First-principles data

[transition-state theory on r2SCAN+rVV10] phosphosilicate glass with one P to eight Si (modelled as Si32P4O74), reaction Si-O + HF → Si-F + H-O of one molecule with one Si-O bond, at one 1.63 Å bond picked for a low transition state, with the attacked Si bonded to 4 O, and the leaving O to 2 Si at an angle of 127° to the bond (remark: not checked against measurements; the glass is a bond-switching model; may be several orders of magnitude too high; no tunnelling or back reaction): log10 of the reaction rate constant k in s⁻¹ at 25 °C, starting from the molecular precursor state beside the bond = -1.6, log₁₀ of the pseudo-first-order rate constant per bond in s⁻¹, in equilibrium with gas at 1 bar and 25 °C = -1.7
[transition-state theory on PBE0-D3(BJ) with Lindemann falloff] gas-phase reaction cyclo[C(CH2CH3)(SiH3)CHCHCHCH] → cyclo[C(CHCH3)CHCHCHCH] + SiH4 (remark: the same calculation in ωB97M-V missed its lab check on main-group rates): log10 k (s⁻¹) at 300 °C in 100 Pa N2 = -11.3
[BEEF-vdW + harmonic transition-state theory on rescaled rev-vdW-DF2 geometries and vibrations] oxygen outdiffusion at the iridium (111) surface, the most weakly bound atom of an adsorbed layer of 10.3 O atoms/nm² (6 per cell), with the others left on the surface, from its most stable site up to 2.15 Å deep to that on the surface (remark: not checked against measurements; the saddle leads to a state with a displaced host atom): base-10 logarithm of the rate constant in s⁻¹ at 200 °C = 11.1, base-10 logarithm of the rate constant in s⁻¹ at 300 °C = 11.5, base-10 logarithm of the rate constant in s⁻¹ at 400 °C = 11.7
[transition-state theory on r2SCAN+rVV10] SiN:H (amorphous, H content 20 at.%, model Si44N62H26), reaction Si-N + H2O → Si-OH + H-N of one molecule with one Si-N bond, at one 1.76 Å bond picked as typical, with the attacked Si bonded to 4 N, and the leaving N to 3 Si at angles of 120° and 122° to the bond (remark: not checked against measurements; the glass is a bond-switching model; may be several orders of magnitude too high; the attacked bond doesn't fully break; no tunnelling or back reaction): log10 of the reaction rate constant k in s⁻¹ at 25 °C, starting from the molecular precursor state beside the bond = -22.5, log₁₀ of the pseudo-first-order rate constant per bond in s⁻¹, in equilibrium with gas at 1 bar and 25 °C = -25.9
[transition-state theory on r2SCAN-D4//PBE0-D3(BJ) with Lindemann falloff] the gas-phase reaction Al(N(CH3)2)F2 → AlHF2 + CH3NCH2 (remark: the same calculation in ωB97M-V missed its lab check on main-group rates; the saddle lies below the separated products): log10 k (s⁻¹) at 300 °C in 100 Pa N2 = -0.2
[r2SCAN+rVV10 + harmonic transition-state theory on rescaled rev-vdW-DF2 geometries and vibrations] indiffusion of atomic nitrogen at the aluminum/scandium-terminated Al3Sc(111) surface, 1.1 N atoms/nm², from its most stable site up to 2.15 Å deep to that 2.15 to 4.3 Å deep (remark: not checked against measurements): base-10 logarithm of the rate constant in s⁻¹ at 200 °C = -2.6, base-10 logarithm of the rate constant in s⁻¹ at 300 °C = 0.1, base-10 logarithm of the rate constant in s⁻¹ at 400 °C = 2.0
[rev-vdW-DF2 + harmonic transition-state theory] outward diffusion of N at the Mo(110) surface, 1.8 N atoms/nm², from its most stable site up to 2.15 Å deep to that on the surface: base-10 logarithm of the rate constant in s⁻¹ at 200 °C = 9.7, base-10 logarithm of the rate constant in s⁻¹ at 300 °C = 10.2, base-10 logarithm of the rate constant in s⁻¹ at 400 °C = 10.6
[transition-state theory on ωB97M-V//PBE0-D3(BJ) with Lindemann falloff] gas-phase reaction Al(N(CH3)2)(C2H5)2 → AlH(C2H5)2 + CH3NCH2 (remark: this method missed its lab check on main-group rates; the saddle lies below the separated products): log10 k (s⁻¹) at 300 °C in 100 Pa N2 = -2.0